Computed values

gallium aluminum phosphide (GaAl2P3) (Cc), Ga vacancy defect, at the defect's most favorable μ limit by r2SCAN with HSE06 band edges (remark: further charges may be stable) => defect formation energy at the valence band maximum (q = 0) 4.20 eV, defect formation energy at the valence band maximum (q = -1) 4.74 eV, defect formation energy at the valence band maximum (q = -2) 6.03 eV, defect formation energy at the valence band maximum (q = -3) 7.81 eV
calcium bismuth selenide (Ca2Bi2Se5) (P-3m1), substitutional Li impurity at the Ca site by HSE => ε(−1/0) − Ev 0.01 eV, Ec − ε(−1/0) 1.43 eV
Li3 O6 Sb1 Zn2 (C2/m), Li vacancy defect, at (0, 0, 0), Wyckoff 2a by r2SCAN with HSE06 band edges (remark: further charges may be stable) => number of singly occupied orbitals in the 0 charge state 1, number of singly occupied orbitals in the -1 charge state 0.00
B2 SmCd, (111) surface plane, terminated by half a layer of Cd over Sm by r²SCAN => mean tensile surface stress (τ11 + τ22)/2 1.0 N/m
AgGaGeS4 (AGGS) (I-4), substitutional Mg impurity at the Ga site by HSE (remark: further charges may be stable) => ε(0/+1) − Ev 0.09 eV, Ec − ε(0/+1) 2.98 eV, ε(−1/0) − Ev 0.36 eV, Ec − ε(−1/0) 2.71 eV
manganese iron germanide (Mn2FeGe3) (Cmmm), (001) surface plane, terminated by half a layer of Ge over Mn2FeGe by r²SCAN => outward relaxation of surface Ge atoms relative to the slab center -0.05 angstrom
ScOCl (scandium oxychloride) (Pmmn), O on the Cl site by r2SCAN+rVV10 with HSE06 band edges => full width at half maximum of the emission band at 300 K for electron capture at charge 0 0.78 eV
bismuth indium gallium sulfide (BiIn2GaS6) (P21/m), Ga vacancy defect, at the defect's most favorable μ limit by r2SCAN+rVV10 with HSE06 band edges (remark: further charges may be stable) => defect formation energy at mid-gap 2.14 eV